First-principles data

formula & system & theory & remark & segregation energy relative to the film center (negative = favorable) [eV per Al] \\
\hline
vacuum-separated HfO₂ (101) slab containing 6 cation planes and constructed from the tetragonal structure (space group P42/nmc) & orientation given for a 3.6 × 3.6 × 5.2 Å bulk cell, uncapped, aluminum doping in the outermost cation plane, 2 Al in place of Hf with 1 oxygen vacancy per 45 Å² cell & PBEsol on r2SCAN+rVV10 geometries & the same calculation in r2SCAN+rVV10 missed its lab check; the doped film is only metastable; the doped film is only metastable with the dopants in the middle & -0.568 \\